Calculated properties

* a-HfO$_{2}$ slab with 6.7 surface OH per nm², reaction Hf(OiPr)4 → Hf(OiPr)3* + OiPr* (Hf(OiPr)4 = tetraisopropoxohafnium), 2.39 nm² cell, gas at 10 Pa: transition-state theory on r2SCAN+rVV10 (remark: this method missed its lab check on sticking probabilities; one patch of a glass that a learned potential made; other bonds change too; the saddle may be that of another motion; with estimated vibrations) log10(ν / s⁻¹) of the reaction out of the adsorbed state at 250 °C 12.7, log k (base 10, k in s⁻¹) for the surface reaction from the adsorbed state at 250 °C -2.0
* a-InGaZnO$_{4}$ slab with 6.9 surface OH per nm², reaction [C6H6N]* + Ru(tmm)(CO)3 → [C6H6N]Ru(tmm)(CO)2* + CO (Ru(tmm)(CO)3 = tricarbonyl(trimethylenemethane)ruthenium) at a full inhibitor layer of aniline (bound by aniline + OH* → C6H6N* + H2O; 4.3 per nm²), 1.16 nm² cell, gas at 10 Pa: transition-state theory on r2SCAN+rVV10 (remark: not checked against measurements; from a constrained structure, not a true saddle; one patch of a glass that a learned potential made; the slab has a lower form; with estimated vibrations) log10(ν / s⁻¹) of the reaction out of the adsorbed state at 250 °C 12.9, log k (base 10, k in s⁻¹) for the surface reaction from the adsorbed state at 250 °C -25.4
* Cu(111) (clean surface), reaction Si2Cl6 → Si(SiCl3)Cl2* + Cl* at a full inhibitor layer of aniline (bound by aniline → C6H6N* + ½ H2; 5.4 per nm²), 1.48 nm² cell, gas at 10 Pa: transition-state theory on r2SCAN+rVV10 (remark: not checked against measurements; a surface atom is drawn up, over an unknown barrier; from a constrained structure, not a true saddle; its electronic state is in doubt; with estimated vibrations) log10(ν / s⁻¹) of the reaction out of the adsorbed state at 400 °C 13.0, log k (base 10, k in s⁻¹) for the surface reaction from the adsorbed state at 400 °C -10.0
* amorphous SiO2 with 4.1 OH per nm², reaction O-[C3H9Si]* + Y(MeCp)3 → O-Y(MeCp)2* + [C3H9Si]MeCp (Y(MeCp)3 = tris(methylcyclopentadienyl)yttrium) at a full inhibitor layer of (dimethylamino)trimethylsilane (bound by SiMe3(NMe2) + H* → SiC3H9* + C2H7N; 2.8 per nm²), 1.45 nm² cell, gas at 10 Pa: transition-state theory on r2SCAN+rVV10 (remark: not checked against measurements; a higher saddle may lie on the way; one patch of a glass that a learned potential made; the slab has a lower form; with estimated vibrations) log10(ν / s⁻¹) of the reaction out of the adsorbed state at 250 °C 11.6, log k (base 10, k in s⁻¹) for the surface reaction from the adsorbed state at 250 °C -22.9
* amorphous MoO$_{3}$ with 4.1 × 10¹⁴ OH/cm² (model of Mo native oxide), reaction O-[C3H9Si]* + Ru(EtCp)2 → O-Ru(EtCp)* + [C3H9Si]EtCp (Ru(EtCp)2 = bis(ethylcyclopentadienyl)ruthenium) at a full inhibitor layer of (dimethylamino)trimethylsilane (bound by SiMe3(NMe2) + H* → SiC3H9* + C2H7N; 2.7 per nm²), 1.46 nm² cell, gas at 10 Pa: transition-state theory on r2SCAN+rVV10 (remark: not checked against measurements; a higher saddle may lie on the way; a structure isn't fully relaxed; from a constrained structure, not a true saddle; one patch of a glass that a learned potential made; with estimated vibrations) log10(ν / s⁻¹) of the reaction out of the adsorbed state at 250 °C 13.2
* bare TiN(100), reaction [C6H3N3]H* + RuO4 → [C6H3N3]ORuO2(OH)* at a full inhibitor layer of benzotriazole (bound by benzotriazole → C6H4N3* + ½ H2; 5.0 per nm²), 1.78 nm² cell, gas at 10 Pa: transition-state theory on r2SCAN+rVV10 (remark: not checked against measurements; from a constrained structure, not a true saddle; the adsorbed precursor is ionized, so this holds only at about one per cell; the true top may be higher; with estimated vibrations) log10(ν / s⁻¹) of the reaction out of the adsorbed state at 250 °C 10.8
* Mo(110), with half a layer of O in threefold hollows (2×1), reaction [C4H9S]* + Ru(tmm)(CO)3 → [C4H9S]Ru(tmm)(CO)2* + CO (Ru(tmm)(CO)3 = tricarbonyl(trimethylenemethane)ruthenium) at a full inhibitor layer of butanethiol (bound by BuSH → C4H9S* + ½ H2; 5.0 per nm²), 1.82 nm² cell, gas at 10 Pa: transition-state theory on r2SCAN+rVV10 (remark: not checked against measurements; from a constrained structure, not a true saddle; with estimated vibrations) log10(ν / s⁻¹) of the reaction out of the adsorbed state at 250 °C 12.5, log k (base 10, k in s⁻¹) for the surface reaction from the adsorbed state at 250 °C -18.4
* W(110) (clean surface), reaction [C2H5O]* + MoO2Cl2 → Cl* + [C2H5O]MoO2Cl* at a full inhibitor layer of ethanol (bound by EtOH → C2H5O* + ½ H2; 6.7 per nm²), 1.48 nm² cell, gas at 10 Pa: transition-state theory on r2SCAN+rVV10 (remark: not checked against measurements; a lower path may exist; from a constrained structure, not a true saddle; the adsorbed precursor is ionized, so this holds only at about one per cell; the top may be a constrained point on the way into the layer; with estimated vibrations) log10(ν / s⁻¹) of the reaction out of the adsorbed state at 400 °C 12.2
* a-Ta$_{2}$O$_{5}$ slab with 4.7 surface OH per nm², reaction MoCp2H2 → MoH(C5H5)2* + H* (MoCp2H2 = bis(cyclopentadienyl)dihydridomolybdenum), 1.27 nm² cell, gas at 10 Pa: transition-state theory on r2SCAN+rVV10 (remark: this method missed its lab check on sticking probabilities; one patch of a glass that a learned potential made; the slab has a lower form; with estimated vibrations) log10(ν / s⁻¹) of the reaction out of the adsorbed state at 250 °C 12.9, log k (base 10, k in s⁻¹) for the surface reaction from the adsorbed state at 250 °C -3.5
* a-Al$_{2}$O$_{3}$ slab with 7.2 surface OH per nm², reaction [C7H5O2]* + MoCl5 → Cl* + [C7H5O2]MoCl4* at a full inhibitor layer of benzoic acid (bound by PhCOOH + OH* → C7H5O2* + H2O; 4.5 per nm²), less one molecule per cell,, 1.11 nm² cell, gas at 10 Pa: transition-state theory on r2SCAN+rVV10 (remark: not checked against measurements; from a constrained structure, not a true saddle; one patch of a glass that a learned potential made; the slab has a lower form; with estimated vibrations) log10(ν / s⁻¹) of the reaction out of the adsorbed state at 400 °C 11.3, log k (base 10, k in s⁻¹) for the surface reaction from the adsorbed state at 400 °C -4.1
* Ta(110) (clean surface), reaction MoCl5 → MoCl4* + Cl* at a full inhibitor layer of aniline (bound by aniline → C6H6N* + ½ H2; 2.4 per nm²), less one molecule per cell,, 1.23 nm² cell, gas at 10 Pa: transition-state theory on r2SCAN+rVV10 (remark: not checked against measurements; with estimated vibrations) log10(ν / s⁻¹) of the reaction out of the adsorbed state at 400 °C 13.2, log k (base 10, k in s⁻¹) for the surface reaction from the adsorbed state at 400 °C 10.4
* AlN(0001), with NH2 on three in four of the top Al atoms and NH3 on the rest, carrying the product of RuCpEt(CO)2 → Ru(C5H5)Et(CO)* + CO, reaction Ru(C5H5)Et(CO)* + H2 → RuH(C5H5)(CO)* + C2H6, 1.00 nm² cell, gas at 10 Pa: transition-state theory on r2SCAN+rVV10 (remark: not checked against measurements; a higher saddle may lie on the way; the polar slab has an unscreened field; the precursor's own reaction is doubtful) log10(ν / s⁻¹) of the reaction out of the adsorbed state at 250 °C 10.3
* native cobalt oxide, modelled as wurtzite CoO(0001) with 5.7 bridging OH/nm², reaction Ru(tmm)(CO)3 → Ru(tmm)(CO)2* + CO (Ru(tmm)(CO)3 = tricarbonyl(trimethylenemethane)ruthenium) at a full inhibitor layer of aniline (bound by aniline + OH* → C6H6N* + H2O; 3.6 per nm²), less one molecule per cell,, 1.40 nm² cell, gas at 10 Pa: transition-state theory on r2SCAN+rVV10 (remark: not checked against measurements; from a constrained structure, not a true saddle; with estimated vibrations) log10(ν / s⁻¹) of the reaction out of the adsorbed state at 250 °C 13.0, log k (base 10, k in s⁻¹) for the surface reaction from the adsorbed state at 250 °C -0.4
* Rh(111) (clean surface), reaction SiMe3(NMe2) → SiMe3* + NMe2* (SiMe3(NMe2) = (dimethylamino)trimethylsilane), 0.99 nm² cell, gas at 10 Pa: transition-state theory on r2SCAN+rVV10 (remark: this method missed its lab check on sticking probabilities; from a constrained structure, not a true saddle; r2SCAN+rVV10's magnetism here may be an artefact; with estimated vibrations) log10(ν / s⁻¹) of the reaction out of the adsorbed state at 250 °C 12.4, log k (base 10, k in s⁻¹) for the surface reaction from the adsorbed state at 250 °C 9.6
* Ru(0001) (clean surface), reaction [C4H11O3Si]H* + HfCl4 → [C4H11O3Si]HfCl3* + HCl at a full inhibitor layer of butyltrihydroxysilane (bound by Si(nBu)(OH)3 → SiC4H11O3* + ½ H2; 5.1 per nm²), 1.57 nm² cell, gas at 10 Pa: transition-state theory on r2SCAN+rVV10 (remark: not checked against measurements; with estimated vibrations) log10(ν / s⁻¹) of the reaction out of the adsorbed state at 250 °C 12.0, log k (base 10, k in s⁻¹) for the surface reaction from the adsorbed state at 250 °C 0.1
* hydroxylated monoclinic ZrO2(-111), with 4.5 bridging OH per nm², carrying the product of Ru(dmbd)(CO)3 → Ru(dmbd)(CO)2* + CO, reaction Ru(dmbd)(CO)2* + H2 → RuH(CO)2(dmbd·H)*, 1.33 nm² cell, gas at 10 Pa: transition-state theory on r2SCAN+rVV10 (remark: not checked against measurements; an unconfirmed saddle; with estimated vibrations) log10(ν / s⁻¹) of the reaction out of the adsorbed state at 250 °C 12.8, log k (base 10, k in s⁻¹) for the surface reaction from the adsorbed state at 250 °C 0.0
* hydroxylated hexagonal La2O3(0001), with 10.0 OH per nm², reaction O-H* + Hf(NMe2)4 → O-Hf(NMe2)3* + HNMe2 (Hf(NMe2)4 = tetrakis(dimethylamido)hafnium) at a full inhibitor layer of aniline (bound by aniline + OH* → C6H6N* + H2O; 3.3 per nm²), less one molecule per cell,, 1.20 nm² cell, gas at 10 Pa: transition-state theory on r2SCAN+rVV10 (remark: not checked against measurements; the slab has a lower form; the surface has many forms, and lower ones may exist; with estimated vibrations) log10(ν / s⁻¹) of the reaction out of the adsorbed state at 250 °C 9.2, log k (base 10, k in s⁻¹) for the surface reaction from the adsorbed state at 250 °C -0.4
* Si0.5Ge0.5(100)-(2×1), with one H on each dimer atom, reaction PH2(tBu) → PH2* + tBu* (opening one of the surface's Si-Ge bonds; PH2(tBu) = (tert-butyl)phosphine), 1.22 nm² cell, gas at 10 Pa: transition-state theory on r2SCAN+rVV10 (remark: this method missed its lab check on sticking probabilities; a lower path may exist; one random arrangement of the alloy; with estimated vibrations) log10(ν / s⁻¹) of the reaction out of the adsorbed state at 250 °C 12.0, log k (base 10, k in s⁻¹) for the surface reaction from the adsorbed state at 250 °C -7.8
* hydroxylated rutile SnO2(110), with 4.7 terminal OH and 4.7 bridging OH per nm², reaction O-H* + MoOCl4 → O-MoOCl3* + HCl, 1.29 nm² cell, gas at 10 Pa: transition-state theory on r2SCAN+rVV10 (remark: this method missed its lab check on sticking probabilities; a higher saddle may lie on the way; a lower path may exist; a lower, reacted state exists; includes a surface proton's move; other bonds change too; sensitive to the slab's thickness; the products lie above the transition state; the saddle covers only an earlier part of the step; the saddle covers only part of the step; the saddle may be that of another motion) log10(ν / s⁻¹) of the reaction out of the adsorbed state at 250 °C 12.6
* non-crystalline RuO$_{2}$ skin on Ru(0001) carrying 3.8 OH groups per nm² (native oxide of ruthenium, modelled), reaction Mo(NtBu)2(NMe2)2 → C12H29MoN4* + H* (by C-H scission; Mo(NtBu)2(NMe2)2 = bis(tert-butylimido)bis(dimethylamido)molybdenum), 1.57 nm² cell, gas at 10 Pa: transition-state theory on r2SCAN+rVV10 (remark: this method missed its lab check on sticking probabilities; includes a change of the surface's moments; one patch of a glass that a learned potential made; with estimated vibrations) log10(ν / s⁻¹) of the reaction out of the adsorbed state at 250 °C 12.8, log k (base 10, k in s⁻¹) for the surface reaction from the adsorbed state at 250 °C 2.8
* β-Si3N4(0001) with 6.0 OH and 6.0 NH per nm², carrying the product of Ru(chd)(CO)3 → Ru(chd)(CO)2* + CO, reaction Ru(chd)(CO)2* + H2 → RuH(CO)2(chd·H)* (and then RuC8H10O2 leaves to the gas), 1.50 nm² cell, gas at 10 Pa: transition-state theory on r2SCAN+rVV10 (remark: not checked against measurements; a higher saddle may lie on the way; a lower path may exist; an unconfirmed saddle; the adsorbed and transition states count from slightly different forms of the surface; the reference surface relaxed to a lower form; the saddle may be that of another motion; the slab has a lower form; with estimated vibrations) log10(ν / s⁻¹) of the reaction out of the adsorbed state at 250 °C 11.0, log k (base 10, k in s⁻¹) for the surface reaction from the adsorbed state at 250 °C 1.3
* amorphous Si2N2O with 1.7 NH2, 3.4 OH and 3.4 NH per nm², reaction O-H* + MoOCl4 → O-MoCl4(OH)*, 1.18 nm² cell, gas at 10 Pa: transition-state theory on r2SCAN+rVV10 (remark: this method missed its lab check on sticking probabilities; a lower path may exist; its edge-sharing tetrahedra may be unusually reactive; one patch of a glass that a learned potential made; the slab has a lower form; with estimated vibrations) log10(ν / s⁻¹) of the reaction out of the adsorbed state at 250 °C 12.1, log k (base 10, k in s⁻¹) for the surface reaction from the adsorbed state at 250 °C 2.4